{"compound": "tetragonal LiInO2", "system": "(001) surface plane, 7.0 Å film", "method": "HSE06@PBE", "theoretical direct gap Eg,dir [eV]": 3.061}